Computed values

PBEsol on HSE06 geometries predicts that the complex formed by an arsenic dopant on a silicon site and a magnesium dopant on a silicon site in low quartz (silica) (charge 0, spin 1/2, about C1 symmetry, nucleus: Mg with 4 O at 1.81 to 1.92 Å, part of the defect, 1.9 Å from the atom with the most spin) (remark: HSE06, which gave the structure, may spread the hole too far; the isotropic part lacks core polarization) has an isotropic part of the ²⁵Mg hyperfine tensor of 3.31 MHz and a b(²⁵Mg) = (A∥ − a)/2 of 0.18 MHz.
r2SCAN on HSE06 geometries gives a magnesium monovacancy in MgO (magnesium oxide) (Fm$\bar{3}$m, cubic) (charge -1, spin 1/2, about C4v symmetry, nucleus: Mg with 6 O at 2.01 to 2.22 Å, 2.22 Å from the atom with the most spin) (remark: HSE06, which gave the structure, may spread the hole too far; the isotropic part lacks core polarization) an isotropic part of the ²⁵Mg hyperfine tensor of 4.09 MHz and a b(²⁵Mg) = (A∥ − a)/2 of -0.64 MHz.
PBEsol on HSE06 geometries predicts that a magnesium dopant on a silicon site in 4H-silicon carbide (4H polytype, charge -1, spin 1/2, on the quasi-cubic site of Si, about Cs symmetry, nucleus: Mg with 4 C at 2.06 to 2.18 Å, part of the defect, 2.18 Å from the atom with the most spin) (remark: a mean over unlike nuclei or directions; the isotropic part lacks core polarization) has an isotropic part of the ²⁵Mg hyperfine tensor of 2.49 MHz and a b(²⁵Mg) = (A∥ − a)/2 of -2.28 MHz.
DFT-HSE06 gives the complex formed by a magnesium dopant on a zinc site and a zinc-on-gallium antisite defect in InGaZnO$_4$ (IGZO) (P2/m, monoclinic) (Ga and Zn ordered in rows, charge 0, spin 1/2, about C1 symmetry, nucleus: Mg with 5 O at 1.96 to 2.10 Å, part of the defect, 2.04 Å from the atom with the most spin) (remark: the isotropic part lacks core polarization) an isotropic part of the ²⁵Mg hyperfine tensor of 2.79 MHz and a b(²⁵Mg) = (A∥ − a)/2 of -0.25 MHz.
PBEsol on HSE06 geometries gives a magnesium dopant on an aluminum site in wurtzite aluminum nitride (charge 0, spin 1/2, about C3v symmetry, nucleus: Mg with 4 N at 1.99 to 2.25 Å, part of the defect, 2.25 Å from the atom with the most spin) (remark: the isotropic part lacks core polarization) an isotropic part of the ²⁵Mg hyperfine tensor of 3.51 MHz and a b(²⁵Mg) = (A∥ − a)/2 of -1.07 MHz.
r2SCAN on HSE06 geometries gives Mg on Hf's site in monoclinic HfO2 (P21/c) (charge -1, spin 1/2, about C1 symmetry, nucleus: Mg with 6 O at 2.02 to 2.25 Å, part of the defect, 2.17 Å from the atom with the most spin) (remark: this charge is never the stable one; the isotropic part lacks core polarization) an isotropic part of the ²⁵Mg hyperfine tensor of 1.96 MHz and a b(²⁵Mg) = (A∥ − a)/2 of -0.19 MHz.
DFT-HSE06 predicts that a magnesium dopant on a tin site in rutile tin dioxide (P4$_2$/mnm, tetragonal) (charge +1, spin 3/2, about Cs symmetry, nucleus: Mg with 6 O at 1.96 to 2.22 Å, part of the defect, 2.18 Å from the atom with the most spin) (remark: a lower, rearranged state exists; the ground state is unsure; the isotropic part lacks core polarization) has an isotropic part of the ²⁵Mg hyperfine tensor of 1.62 MHz and a b(²⁵Mg) = (A∥ − a)/2 of 0.04 MHz.
r2SCAN on HSE06 geometries gives Mg on Si's site in diamond cubic Si (Fd-3m) (charge -1, spin 1/2, about C3v symmetry, nucleus: Mg with 4 Si at 2.49 to 2.66 Å, part of the defect, 2.66 Å from the atom with the most spin) (remark: the isotropic part lacks core polarization) an isotropic part of the ²⁵Mg hyperfine tensor of 0.04 MHz and a b(²⁵Mg) = (A∥ − a)/2 of -2.86 MHz.